Computed values

transition-state theory on HSE06-D3(BJ)//r2SCAN+rVV10 gives the etch step (*Si)SiBr3 + HBr(g) → *SiH + SiBr4(g) (HBr breaking the last Si-Si back bond; once the site has reacted with 2 HBr) on dimerized Si(100)-(2×1) with one terminal Si-H bond per dimer atom (1.18 nm² cell) (remark: r2SCAN+rVV10 missed its lab check on barriers; a lower path may exist) a log₁₀ of the barrier-crossing rate (s⁻¹ per free site) from the gas phase at 25 °C and 1 Torr of -24.2, a log₁₀ of the barrier-crossing rate (s⁻¹ per free site) from the gas phase at 250 °C and 1 Torr of -12.6, a log₁₀ of the barrier-crossing rate (s⁻¹ per free site) from the gas phase at 600 °C and 1 Torr of -6.3, a log10 of the rate constant in s⁻¹ for passage from the adsorbed state through the TS at 25 °C of -19.1, a log10 of the rate constant in s⁻¹ for passage from the adsorbed state through the TS at 250 °C of -5.9 and a log10 of the rate constant in s⁻¹ for passage from the adsorbed state through the TS at 600 °C of 1.1. transition-state theory on rev-vdW-DF2//r2SCAN+rVV10 gives the etch step (*O)3Si(OH) + HF(g) → (*O)3SiF + H2O(g) (HF replacing OH) on amorphous SiO₂ with a free OH density of 1.4 nm⁻² (at the Si that starts bonded to O at 1.62, O at 1.64, O at 1.64 and O at 1.66 Å, whose 1.62 Å bond breaks, 1.45 nm² cell) (remark: r2SCAN+rVV10 missed its lab check on barriers; one patch of a glass that a learned potential made; one site of one small amorphous model; other bonds change too; the surface is metastable, as it has a lower form) a log₁₀ of the barrier-crossing rate (s⁻¹ per free site) from the gas phase at 25 °C and 1 Torr of -7.2, a log₁₀ of the barrier-crossing rate (s⁻¹ per free site) from the gas phase at 250 °C and 1 Torr of -3.3, a log₁₀ of the barrier-crossing rate (s⁻¹ per free site) from the gas phase at 600 °C and 1 Torr of -1.1, a log10 of the rate constant in s⁻¹ for passage from the adsorbed state through the TS at 25 °C of -3.0, a log10 of the rate constant in s⁻¹ for passage from the adsorbed state through the TS at 250 °C of 3.3 and a log10 of the rate constant in s⁻¹ for passage from the adsorbed state through the TS at 600 °C of 6.6.